Simulation summary

Task: estimate the DFT-HSE06 result for O on C's site with added H near the interface of SiO2 on 4H-SiC(11-20) (2.5 Å into the 4H-SiC from interface 1) (remark: one site in one model; a metastable level; this method missed its lab check).
Answer: E(+1/0) − EV in terms of the 4H-SiC valence band edge 2.98 eV and E(0/-1) − EV in terms of the 4H-SiC valence band edge 2.46 eV